Simulation summary

At the r2SCAN meta-GGA level, Li$_4$Mg$_2$Os$_2$O$_9$ (#12) shows a volume per atom of 9.6 Å3/atom. At the r2SCAN meta-GGA level, RbPd$_2$AuO$_4$ (#139) (spin-unpolarized) shows a volume per atom of 15.0 Å3/atom. At the r2SCAN+rVV10 level, CsGaCrF6 (P41) shows a net magnetic moment μ of 0.44 Bohr magnetons per atom. According to r2SCAN meta-GGA, UAlB$_4$ (#65) has a formation energy of -0.45 eV atom⁻¹. At the r2SCAN meta-GGA level, MgCd$_2$ZnS$_4$ (#82) shows a density of 3.98 g cm⁻³ and a cohesive energy E$_c$ of 3.20 eV atom⁻¹. At the DFT (PBE) level, Rb2AuSb (Cmcm) shows a density of 5.16 g cm⁻³, an energy above the convex hull of competing phases of -68 meV atom⁻¹ and a cohesive energy E$_c$ of 2.32 eV atom⁻¹. At the r2SCAN+U level, Fe(HF2)F2 (Cc) shows a net magnetic moment μ of 0.00 Bohr magnetons per atom. At the r2SCAN meta-GGA level, CsNaTiO$_3$ (#63) shows a volume per atom of 15.8 Å3/atom. At the r2SCAN+rVV10 level, Cs$_2$KGaBr$_6$ (#225) shows a theoretical band gap E$_g$ of 2.67 eV. According to r2SCAN meta-GGA, Mn2(BO3)(CO3) (P1) has a volume per atom of 9.7 Å3/atom. According to r2SCAN meta-GGA, Rb$_2$Na$_3$TlO$_4$ (#72) has a first-step weight loss due to O$_2$ release of 2.4 %. According to r2SCAN meta-GGA, YCrSe$_3$ (#62) has a density of 5.69 g cm⁻³, an energy above the convex hull of competing phases of 44 meV atom⁻¹ and a cohesive energy E$_c$ of 4.51 eV atom⁻¹.